{"formula": "Mg5SeS4", "sg": "I4/mmm", "xc": "r2SCAN shifted to the HSE06 gap", "photon energy hν at the 1 per micron onset of direct absorption [eV]": 4.67, "calculated excess of the optical onset over the energy gap [eV]": 1.16, "photon energy hν at the 10 per micron onset of direct absorption [eV]": 5.32, "589 nm absorption coefficient due to k-conserving transitions [per μm]": 0.00, "η_max of an ideal 0.5 μm thick solar cell (direct transitions only) [%]": 0.0}
{"formula": "Ba3Ag9Au2", "sg": "Immm", "xc": "r2SCAN meta-GGA", "interband imaginary permittivity ε″ at 0.5 eV": 51, "interband imaginary permittivity ε″ at 0.75 eV": 48, "interband imaginary permittivity ε″ at 1 eV": 31, "interband imaginary permittivity ε″ at 1.25 eV": 22, "interband imaginary permittivity ε″ at 1.5 eV": 19, "interband imaginary permittivity ε″ at 2 eV": 12}
{"formula": "BaMn(CO3)F2", "sg": "P63/m", "xc": "r2SCAN+U shifted to the HSE06 gap", "ordinary refractive index at 589 nm": 1.71, "index of refraction along c at a wavelength of 589 nm": 1.61}
{"formula": "CrCu7", "sg": "Fm-3m", "xc": "r2SCAN meta-GGA", "reflectance at 450 nm [%]": 57, "reflectance at 550 nm [%]": 67, "reflectance at 633 nm [%]": 70, "reflectance at 650 nm [%]": 70}
{"formula": "Ca2RuInN", "sg": "P4/mmm", "xc": "r2SCAN meta-GGA", "absorption cross section per unit volume of a small sphere in water from 400 to 700 nm [μm²/μm³]": 25, "absorption cross section per unit volume of a small sphere in water from 700 to 1350 nm [μm²/μm³]": 5.3}
{"formula": "NpCoGe", "sg": "P-1", "xc": "r2SCAN meta-GGA", "magnetisation μ_0M [T]": 0.54, "spin polarization at the Fermi level [%]": 28}
{"formula": "Cs3CaSn2Br9", "sg": "P-3m1", "xc": "r2SCAN+rVV10 shifted to the HSE06 gap", "ordinary refractive index at 589 nm": 2.18, "index of refraction along c at a wavelength of 589 nm": 2.17}
{"formula": "BaSeO3", "sg": "R3c", "xc": "HSE06 hybrid DFT", "calculated bandgap energy [eV]": 4.87}
{"formula": "Ca3NbAs3O", "sg": "Pnma", "xc": "r2SCAN+SOC", "r²SCAN bandgap including SOC [eV]": 1.46}
{"formula": "Sc6S5", "sg": "C2/m", "xc": "HSE06 hybrid DFT", "calculated bandgap energy [eV]": 0.00}
{"formula": "C16H22Cl2N2O6PdS2", "sg": "P-1", "xc": "r2SCAN+rVV10", "E above hull [meV per atom]": 232, "atomisation energy per atom [eV per atom]": 4.55, "ρ [g/cm³]": 1.79}
{"formula": "Mg4RuGa5", "sg": "I4mm", "xc": "r2SCAN meta-GGA", "principal component of the electric field gradient at the magnesium site [×10²¹ V/m²]": 1.39, "(V_xx − V_yy)/V_zz at the Mg site": 0.27, "Mg NQCC (absolute value) [MHz]": 6.68, "Mg NQR frequency ν_NQR (highest line) [MHz]": 1.98, "principal component of the electric field gradient at the ruthenium site [×10²¹ V/m²]": -3.68, "(V_xx − V_yy)/V_zz at the Ru site": 0.00}